Simulation summary

In2Se2S3 (C2/m); r2SCAN+D4 (remark: doubtful: it includes the strain energy of another functional's geometry); enthalpy of mixing ΔH_mix from the C2/m end members In2Se5 and In2S5 -7.489 meV atom⁻¹